Ga₂GeLi in No. 123 was studied in LDA (remark: doubtful), where its average Fermi velocity equals 12.61 10⁵ m/s. Within SCAN, Ag₃Al in No. 25 (constrained to the Ag₃In lattice) (remark: doubtful: the cells may differ in a second way, such as a distortion that only some of them made, so their differences needn't come from the stated change) is found to have an average Fermi velocity of 9.411 10⁵ m/s. Cl₆CsNa₂Rh in No. 148 was studied in r2SCAN, where its lowest zone-center optical phonon frequency (negative if imaginary) equals 37.82 cm⁻¹, its relative permittivity εr (electronic contribution, averaged over directions) equals 2.616, its static refractive index n(0) averaged over directions equals 1.617 and its birefringence Δn (ne − no) equals -0.083. Within r2SCAN, CsH in No. 160 is found to have a lowest zone-center optical phonon frequency (negative if imaginary) of 35.84 cm⁻¹, a relative permittivity εr (electronic contribution, averaged over directions) of 2.904, a static refractive index n(0) averaged over directions of 1.704 and a birefringence Δn (ne − no) of 0.031. As measured, CsH (Fm-3m) has a refractive index of 1.28 (at 589 nm).